Calculated properties

trigonal VBr2 (vanadium(II) bromide) (space group #164)
functional: PBEsol
remark: not the ground state
largest spin moment on one atom: 2.509 μB

SnGe2S3 (space group I4/mmm)
functional: r²SCAN
remark: doubtful: the gap is so narrow that the bands may be crossed or inverted
calculated smallest direct gap: 0.099 eV

Ti2Fe4SnC (space group R-3m)
functional: PBE
remark: doubtful
density of states within about 0.2 eV of the Fermi level: 0.331 states/eV per atom

Ge2SiN4 (space group Pm), +3.6% shear strain between [001] and [010]
functional: PBEsol
mean electron effective mass: 0.33 electron masses

WTe2, sheet, +1% biaxial strain in its plane
functional: PBEsol
calculated smallest direct gap: 1.109 eV

monoclinic Y3LuSi6N8O6 (space group #8)
functional: PBEsol
hole mass (harmonic mean over directions): 1.481 m_e

FeAsS (space group P21/c), +2.25% shear strain between [100] and [010]
functional: WC
remark: doubtful
mean electron effective mass: 2.93 electron masses

2H delafossite copper aluminum oxide
functional: HSE03
calculated smallest direct gap: 3.804 eV

cesium silver indium chloride double perovskite, -1% strain applied along the [111] axis
functional: HSE06@PBE
calculated band gap: 2.25 eV

YGa2AlN4 (space group Pm), -0.8% biaxial strain in the (001) plane
functional: PET-OMAD-S (machine-learned potential)
energy relative to the unstrained cell: 1.498 meV/atom
mean in-plane stress, positive in tension: -2.303 GPa

Sc2In2GaN5 (space group R3m), +3% uniaxial strain along [0001], other dimensions held
functional: r²SCAN
hole mass (harmonic mean over directions): 0.477 m_e

zinc-blende ZnS (space group F-43m), at 1.5 GPa
functional: PBE
static dielectric constant: 9.1
observed: ZnS (β, F-43m) at ambient pressure: static permittivity 8.6 (300 K)

tetragonal La2ScAlO6 (space group #123)
functional: PET-MAD-S 1.6 (machine-learned potential)
lowest optical phonon at the zone centre (negative if imaginary): -72.80 cm⁻¹

trigonal PdTe2 (palladium ditelluride) (space group #164), -2% isotropic strain within the (0001) plane
functional: MACE-MPA-0 (machine-learned potential)
remark: without LO-TO splitting
highest zone-center phonon frequency: 159 cm⁻¹

orthorhombic ordered Hf0.5Ti0.5Ge (space group #65)
functional: LDA
volume: 16.4 Å³ per atom

monoclinic CaLa2ZrO6 (space group #14)
functional: PBEsol
mean distance from the Zr site to its 6 nearest neighbours: 2.101 Å